DFT results

Formula	Symmetry	Functional	Curie–Weiss temperature [K]
tetragonal Sn1 Y1 Zr1	#129	r²SCAN	3.9